{"formula": "a-SiO2 slab with 4.1 surface OH per nm²", "case": "reaction [CHO2]* + Ru(EtCp)2 → EtCp* + [CHO2]Ru(EtCp) (Ru(EtCp)2 = bis(ethylcyclopentadienyl)ruthenium) at a full inhibitor layer of HCOOH (bound by HCOOH + OH* → CHO2* + H2O; 4.1 per nm²), less one molecule per cell,, 1.45 nm² supercell", "xc": "HSE06-D3(BJ)//r2SCAN+rVV10", "remark": "not checked against measurements; from a constrained structure, not a true saddle; one patch of a glass that a learned potential made; the constraint may raise the top; the slab has a lower form", "transition-state energy (relative to the separated reactants) [eV]": 2.85, "activation barrier (from the adsorbed state) [eV]": 3.75}